{"compound": "rhombohedral B1 Li2", "space_group": "#166", "method": "r²SCAN+D3(BJ)", "density of states within about 0.2 eV of the Fermi level [states/eV per atom]": 0.241, "Drude plasma energy (mean over directions) [eV]": 5.251, "Drude plasma energy (in the basal plane) [eV]": 5.965, "Drude plasma energy (along c) [eV]": 3.398, "resistivity times mean free path, ρλ (mean over directions) [10⁻¹⁶ Ω m²]": 14.00, "resistivity times mean free path, ρλ (in the basal plane) [10⁻¹⁶ Ω m²]": 11.09}
{"compound": "MoP", "space_group": "P-6m2", "system": "+4.5% shear strain between [0001] and [11-20]", "method": "MS0", "density of states within about 0.2 eV of the Fermi level [states/eV per atom]": 0.365, "mean Fermi velocity [10⁵ m/s]": 6.472, "Drude plasma energy (mean over directions) [eV]": 5.519, "resistivity times mean free path, ρλ (mean over directions) [10⁻¹⁶ Ω m²]": 11.51, "energy relative to the unstrained cell [meV/atom]": 16.31, "shear stress [GPa]": 8.110}